{"compound": "amorphous Hf0.57Al0.26Ba0.17O1.5N0.13", "method": "r2SCAN with HSE06's shift", "remark": "a learned potential made the glass", "calculated E_Tauc [eV]": 4.65, "index of refraction at 633 nm": 1.971}
{"compound": "amorphous (Ta2O5)0.439(TiO2)0.403(HfO2)0.158", "method": "r2SCAN with HSE06's shift", "remark": "a learned potential made the glass", "calculated E_Tauc [eV]": 4.37, "index of refraction at 633 nm": 2.157}
{"compound": "amorphous Hf0.51Al0.49O0.99N0.51", "method": "r2SCAN with HSE06's shift", "remark": "a learned potential made the glass", "calculated E_Tauc [eV]": 3.78, "index of refraction at 633 nm": 2.140}
{"compound": "amorphous Ge59W22Hf19 oxide", "method": "r2SCAN with HSE06's shift", "remark": "a learned potential made the glass", "calculated E_Tauc [eV]": 4.56, "index of refraction at 633 nm": 1.751}
{"compound": "amorphous Ta94Al6 oxide", "method": "r2SCAN with HSE06's shift", "remark": "a learned potential made the glass", "calculated E_Tauc [eV]": 4.70, "index of refraction at 633 nm": 2.096}
{"compound": "amorphous As22Ge17Se61", "method": "r2SCAN with HSE06's shift", "remark": "a learned potential made the glass; this method failed a lab check: Tauc gap, between like materials", "calculated E_Tauc [eV]": 1.57}
{"compound": "amorphous Si78B13Ca9 oxynitride with 71% N", "method": "r2SCAN with HSE06's shift", "remark": "a learned potential made the glass", "calculated E_Tauc [eV]": 4.58, "index of refraction at 633 nm": 1.881}
{"compound": "amorphous Si0.86Zr0.14O1.29N0.48", "method": "r2SCAN with HSE06's shift", "remark": "a learned potential made the glass", "calculated E_Tauc [eV]": 4.60, "index of refraction at 633 nm": 1.750}
{"compound": "amorphous Ag5Ge36Te59 (at.%)", "method": "r2SCAN with HSE06's shift", "remark": "a learned potential made the glass; this method failed a lab check: Tauc gap, between like materials", "calculated E_Tauc [eV]": 0.451}
{"compound": "amorphous La0.85Hf0.15O1.37N0.14", "method": "r2SCAN with HSE06's shift", "remark": "a learned potential made the glass", "calculated E_Tauc [eV]": 3.55, "index of refraction at 633 nm": 2.147}
{"compound": "amorphous (ZrO2)0.802(Ta2O5)0.13(HfO2)0.068", "method": "r2SCAN with HSE06's shift", "remark": "a learned potential made the glass", "calculated E_Tauc [eV]": 4.96, "index of refraction at 633 nm": 2.169}
{"compound": "amorphous Ge50As17Te9Se24 (at.%)", "method": "r2SCAN with HSE06's shift", "remark": "a learned potential made the glass; this method failed a lab check: Tauc gap, between like materials", "calculated E_Tauc [eV]": 0.544}
{"compound": "amorphous Si0.7Sr0.24Al0.06O0.41N0.88", "method": "r2SCAN with HSE06's shift", "remark": "a learned potential made the glass", "calculated E_Tauc [eV]": 4.47, "index of refraction at 633 nm": 1.875}
{"compound": "amorphous Si61Ge39 oxide", "method": "r2SCAN with HSE06's shift", "remark": "a learned potential made the glass", "calculated E_Tauc [eV]": 5.69, "index of refraction at 633 nm": 1.516}
{"compound": "amorphous (SiO2)0.76(GeO2)0.17(ZnO)0.07", "method": "r2SCAN with HSE06's shift", "remark": "a learned potential made the glass", "calculated E_Tauc [eV]": 6.01, "index of refraction at 633 nm": 1.523}
{"compound": "amorphous Si27Te37Se26S10 (at.%)", "method": "r2SCAN with HSE06's shift", "remark": "a learned potential made the glass; this method failed a lab check: Tauc gap, between like materials", "calculated E_Tauc [eV]": 1.41}